Computed values

Fe2GeSe5 (C2) by r2SCAN meta-GGA => largest altermagnetic splitting between spin-up and spin-down bands 0.38 eV, mean altermagnetic spin-splitting energy ⟨ΔE⟩ 0.070 eV, energy gain of the most stable altermagnetic configuration over the lowest non-altermagnetic one 21.7 meV per magnetic atom
Cl5FeTl3 (I422, #97) by r2SCAN+U+rVV10 => largest altermagnetic splitting between spin-up and spin-down bands 0.08 eV, mean altermagnetic spin-splitting energy ⟨ΔE⟩ 0.010 eV, energy gain of the most stable altermagnetic configuration over the lowest non-altermagnetic one 0.3 meV per magnetic atom
Cr2F6Rb (C2/c, #15) by r2SCAN+U => largest altermagnetic splitting between spin-up and spin-down bands 0.13 eV, mean altermagnetic spin-splitting energy ⟨ΔE⟩ 0.046 eV, energy gain of the most stable altermagnetic configuration over the lowest non-altermagnetic one 0.1 meV per magnetic atom
scandium chromite (R3c, #161) by r2SCAN meta-GGA => largest altermagnetic splitting between spin-up and spin-down bands 0.12 eV, energy gain of the most stable altermagnetic configuration over the lowest non-altermagnetic one 2.8 meV per magnetic atom
MoO6Pb2V (P2_1/c, #14) by r2SCAN+U => largest altermagnetic splitting between spin-up and spin-down bands 0.19 eV, mean altermagnetic spin-splitting energy ⟨ΔE⟩ 0.047 eV, energy gain of the most stable altermagnetic configuration over the lowest non-altermagnetic one 3.1 meV per magnetic atom
AgCuF5Tl (C2/c, #15) by r2SCAN meta-GGA => largest altermagnetic splitting between spin-up and spin-down bands 0.35 eV, mean altermagnetic spin-splitting energy ⟨ΔE⟩ 0.063 eV, energy gain of the most stable altermagnetic configuration over the lowest non-altermagnetic one 10.1 meV per magnetic atom
KMn2SbTe (I4mm, #107) by r2SCAN meta-GGA => largest altermagnetic splitting between spin-up and spin-down bands 0.62 eV, mean altermagnetic spin-splitting energy ⟨ΔE⟩ 0.257 eV, energy gain of the most stable altermagnetic configuration over the lowest non-altermagnetic one 2.8 meV per magnetic atom
Li3O4Os (Fdd2, #43) by r2SCAN meta-GGA => largest altermagnetic splitting between spin-up and spin-down bands 0.46 eV, mean altermagnetic spin-splitting energy ⟨ΔE⟩ 0.105 eV, energy gain of the most stable altermagnetic configuration over the lowest non-altermagnetic one 46.7 meV per magnetic atom
ramsdellite MnO2 (Pnma) by r2SCAN+U+rVV10 => largest altermagnetic splitting between spin-up and spin-down bands 0.21 eV, mean altermagnetic spin-splitting energy ⟨ΔE⟩ 0.027 eV, energy gain of the most stable altermagnetic configuration over the lowest non-altermagnetic one 7.5 meV per magnetic atom
FeNF3 (I41md) by r2SCAN+U => largest altermagnetic splitting between spin-up and spin-down bands 0.44 eV, mean altermagnetic spin-splitting energy ⟨ΔE⟩ 0.063 eV, energy gain of the most stable altermagnetic configuration over the lowest non-altermagnetic one 1.9 meV per magnetic atom
CuFeO(AsO4) (C2/c) by r2SCAN meta-GGA => largest altermagnetic splitting between spin-up and spin-down bands 0.32 eV, mean altermagnetic spin-splitting energy ⟨ΔE⟩ 0.078 eV, energy gain of the most stable altermagnetic configuration over the lowest non-altermagnetic one 13.5 meV per magnetic atom
CrCsF6Ni (Imma, #74) by r2SCAN+U => largest altermagnetic splitting between spin-up and spin-down bands 0.15 eV, mean altermagnetic spin-splitting energy ⟨ΔE⟩ 0.026 eV, energy gain of the most stable altermagnetic configuration over the lowest non-altermagnetic one 0.0 meV per magnetic atom
Br6Co2Cr (Pnnm, #58) by r2SCAN+U+rVV10 => largest altermagnetic splitting between spin-up and spin-down bands 0.03 eV, mean altermagnetic spin-splitting energy ⟨ΔE⟩ 0.008 eV, energy gain of the most stable altermagnetic configuration over the lowest non-altermagnetic one 1.6 meV per magnetic atom
CdMnS2 (Pna2_1, #33) by r2SCAN meta-GGA => largest altermagnetic splitting between spin-up and spin-down bands 0.07 eV, mean altermagnetic spin-splitting energy ⟨ΔE⟩ 0.010 eV, energy gain of the most stable altermagnetic configuration over the lowest non-altermagnetic one 21.7 meV per magnetic atom
Li2MnSSe (I2_12_12_1, #24) by r2SCAN meta-GGA => largest altermagnetic splitting between spin-up and spin-down bands 0.32 eV, mean altermagnetic spin-splitting energy ⟨ΔE⟩ 0.055 eV, energy gain of the most stable altermagnetic configuration over the lowest non-altermagnetic one 23.5 meV per magnetic atom
Cl4MnZn (Fdd2, #43) by r2SCAN+U+rVV10 => largest altermagnetic splitting between spin-up and spin-down bands 0.43 eV, mean altermagnetic spin-splitting energy ⟨ΔE⟩ 0.067 eV, energy gain of the most stable altermagnetic configuration over the lowest non-altermagnetic one 2.5 meV per magnetic atom